First-principles data

r²SCAN on HSE06 geometries run on monoclinic ZrO2 [P21/c], Ga on Zr's site next to Ge on Zr's site, charge 0, spin 1/2, about C1 symmetry, nucleus: Zr with 7 O at 2.07 to 2.24 Å, 3.89 Å from the atom with the most spin (remark: a lower, rearranged state exists; the isotropic part lacks core polarization; in a test radical the isotropic part was over 25% off the all-electron value) finished: axial ⁹¹Zr hyperfine coupling b (A∥ = a + 2b) = -1.20 MHz